{"compound": "RuAgF6", "space_group": "R-3, #148", "method": "HSE06", "remark": "doubtful", "directionally averaged hole effective mass (harmonic mean) [m₀]": 2.074}
{"compound": "Bi2SiN2O2", "space_group": "P-3m1, #164", "method": "MACE-MPA-0 (machine-learned potential)", "lowest optical phonon frequency at Γ (imaginary shown as negative) [1/cm]": 53.28}
{"compound": "Ca4AgSnN2", "space_group": "Amm2", "system": "+2.4% uniaxial strain along [001], other dimensions held", "method": "r²SCAN-L", "electronic DOS in a window of about ±0.2 eV centered on the Fermi energy [states/eV per atom]": 0.278}
{"compound": "hafnium germanate (HfGeO4)", "space_group": "Cmmm, #65", "experiment": "HfGeO4 (I41/a): bulk modulus = 242 GPa", "method": "BEEF-vdW", "bulk modulus [GPa]": 203}
{"compound": "rock-salt hafnium monocarbide", "space_group": "Fm-3m, #225", "experiment": "a = 4.64 Å, density = 12.76 g/cm³ (fcc)", "method": "PBEsol", "lattice parameter along the a axis [Å]": 4.609, "theoretical density [g/cm3]": 12.92, "⟨d_NN⟩ [Å]": 2.305}
{"compound": "AgCuCl6", "space_group": "R-3, #148", "method": "LDA", "electronic DOS in a window of about ±0.2 eV centered on the Fermi energy [states/eV per atom]": 0.985}
{"compound": "Ca2PI", "space_group": "P3m1, #156", "method": "PBEsol", "C11 [GPa]": 60.92, "C12 [GPa]": 19.69, "C13 [GPa]": 20.51, "C33 [GPa]": 71.14, "C44 [GPa]": -3.45}
{"compound": "Ga3B5N5As3", "space_group": "P3m1, #156", "system": "on the lattice of Al3B5N5As3", "method": "LDA", "electronic DOS in a window of about ±0.4 eV centered on the Fermi energy [states/eV per atom]": 0.293}
{"compound": "Cd4Se2STe", "space_group": "P1, #1", "system": "P1 order with 80% unlike pairs", "method": "LDA", "remark": "doubtful: it includes the strain energy of another functional's geometry", "E_form [eV/atom]": -0.49}
{"compound": "MnGe4Te5", "space_group": "I4", "method": "HSE06", "remark": "not the ground state", "calculated energy band gap [eV]": 0.27}
{"compound": "HgZnSeTe", "space_group": "P-4m2, #115", "method": "Stillinger-Weber (force field)", "lowest optical phonon frequency at Γ (imaginary shown as negative) [1/cm]": 38.72}
{"compound": "gamma-CuTi-type TiAg", "system": "+1.6% uniaxial strain along [110]", "method": "r2SCAN", "mean lateral strain ε_lat [%]": -0.627}